Simulation summary

With DD-RSH-CAM, we obtain for Na at the Al position in luzonite AlAs4Ga3 in P-43m, #215 (ordered phase of the alloy) a shortest Na–As bond length, q = 0 of 2.70 Å, a Na off-site displacement, q = 0 of 0.46 Å, a shortest Na–As bond length, q = -1 of 2.64 Å, a Na off-site displacement, q = -1 of 0.43 Å, a shortest Na–As bond length, q = -2 of 2.59 Å and a Na off-site displacement, q = -2 of 0.02 Å.